First-principles data

| Formula | Symmetry | System | Functional | Remark | Energy of formation [eV] |
|---|---|---|---|---|---|
| Al5GaN6 | #38 | neutral vacancy on the N sublattice (site 2 of 6), 48-atom cell, from the pure elements | HSE06 | doubtful: it includes the strain energy of another functional's geometry | 5.75 |
| GaNi2S3 | #9 | neutral vacancy on the S sublattice (site 3 of 3), 36-atom cell, from the pure elements | PBEsol | - | 2.63 |
| ordered W0.25Mo0.75S0.5Te1.5 | #8 | neutral vacancy on the Mo sublattice (site 3 of 3), 24-atom cell, from the pure elements | LDA | doubtful: it includes the strain energy of another functional's geometry | 3.10 |
| PtMo2Ti | #131 | neutral vacancy on the Mo sublattice, 32-atom cell, from the pure elements | r2SCAN+SOC | doubtful: it includes the strain energy of another functional's geometry | 2.24 |
| ordered Na0.5Li0.5BeP | #164 | neutral Na-on-Li antisite, 54-atom cell, from the pure elements | mBEEF | doubtful: it includes the strain energy of another functional's geometry | 0.39 |
| Al3Ga4As7 | #1 | neutral As-on-Ga antisite (site 2 of 2), 42-atom cell, from the pure elements | r2SCAN+D3(BJ) | doubtful: it includes the strain energy of another functional's geometry | 2.33 |
| Mg4Au3Cu | R-3m | neutral Au vacancy (8-fold site), 32-atom cell, from the pure elements | SOGGA | doubtful: it includes the strain energy of another functional's geometry | 1.17 |
| Zr2NaAsTe2 | #166 | neutral Te interstitial, 24-atom cell, from the pure elements | HSE06 | doubtful: it includes the strain energy of another functional's geometry | 2.20 |
| NbHfN2 | #57 | neutral vacancy on the N sublattice (next to 4 Hf and 2 Nb), 32-atom cell, from the pure elements | MACE-MPA-0 (machine-learned potential) | - | 2.70 |
| ordered In0.75Ga0.25Te0.125Se0.875 | - | neutral vacancy on the In sublattice (site 3 of 6) in a sheet, 32-atom cell, from the pure elements | PBEsol | - | 2.03 |
| CuPtScMg | #216 | neutral vacancy on the Cu sublattice, 32-atom cell, from the pure elements | r2SCAN+D3(BJ) | - | 0.34 |
| Ta2Ba3NaO9 | #164 | neutral vacancy on the Ba sublattice (site 1 of 2), 30-atom cell, from the pure elements | rMS-RPBEl | doubtful: it includes the strain energy of another functional's geometry | 7.65 |
| Ni8YLa3 | #8 | neutral vacancy on the Ni sublattice (site 4 of 4), 36-atom cell, from the pure elements | BEEF-vdW | doubtful: it includes the strain energy of another functional's geometry | 1.68 |
| In3Sc2YN6 | #99 | neutral In-on-Y antisite, 48-atom cell, from the pure elements | HSE06 | doubtful: it includes the strain energy of another functional's geometry | 4.05 |
| GaPt7Ca2Si3 | #119 | neutral vacancy on the Pt sublattice (site 2 of 4), 26-atom cell, from the pure elements | r2SCAN | - | 2.59 |
| SnCu2Zr | #194 | neutral vacancy on the Sn sublattice, 32-atom cell, from the pure elements | SOGGA | doubtful: it includes the strain energy of another functional's geometry | 2.87 |
| SnPbSe2 | #2 | neutral vacancy on the Pb sublattice, 32-atom cell, from the pure elements | r2SCAN+SOC | doubtful: it includes the strain energy of another functional's geometry | 1.01 |
| GaFeZr4 | #124 | neutral Ga interstitial, 24-atom cell, from the pure elements | PBEsol | - | 0.25 |
| Cs2LiCoC6N6 | Fm-3m | neutral C vacancy, 32-atom cell, from the pure elements | PBEsol | - | 2.78 |
| Rh9Fe2Mn | #123 | neutral vacancy on the Fe sublattice, 48-atom cell, from the pure elements | PET-OMat-S (machine-learned potential) | not the ground state | 1.90 |
| Pt4SrB | #191 | neutral vacancy on the Pt sublattice (13-fold site), 36-atom cell, from the pure elements | r2SCAN+SOC | - | 1.71 |
| TaHf2ScC4 | #10 | neutral Sc-on-Ta antisite, 32-atom cell, from the pure elements | SevenNet-0 (machine-learned potential) | - | 0.65 |
| ordered Ga0.5Al0.5P0.5Sb0.5 | #6 | neutral vacancy on the P sublattice (site 2 of 3), 24-atom cell, from the pure elements | GAM | - | 3.10 |
| Ba2Au4Zn3Ga | P-4m2 | neutral H interstitial, 30-atom cell, from the pure elements | r2SCAN+SOC | doubtful: it includes the strain energy of another functional's geometry | 0.11 |
| Ni6In2N | P4/mmm | neutral Ni vacancy (13-fold site), 36-atom cell, from the pure elements | WC | doubtful: it includes the strain energy of another functional's geometry | 0.83 |
| Ga4InPt3La2 | #115 | neutral In-on-La antisite, 30-atom cell, from the pure elements | PBEsol | - | 3.25 |
| ZnNiAs | #129 | neutral Ni interstitial, 24-atom cell, from the pure elements | LDA | doubtful: it includes the strain energy of another functional's geometry | 0.16 |
| AlCa2GeP | #11 | neutral vacancy on the Al sublattice, 30-atom cell, from the pure elements | BLYP | doubtful: it includes the strain energy of another functional's geometry | 1.45 |
| V2CS | R-3m | neutral C vacancy, 28-atom cell, from the pure elements | r2SCAN+D3(BJ) | - | 2.22 |
| Ti3NTe | Cmcm | neutral H interstitial, 30-atom cell, from the pure elements | r2SCAN | - | -0.37 |
| ordered Sn0.5Ge0.25Si0.25 | #8 | neutral vacancy on the Si sublattice (site 3 of 3), 24-atom cell, from the pure elements | HSE06 | doubtful: it includes the strain energy of another functional's geometry | 2.16 |
| trithorium tetranitride (Th3N4) | #166 | neutral vacancy on the Th sublattice (6-fold site), 28-atom cell, N-rich | MACE-MPA-0 (machine-learned potential) | - | 4.43 |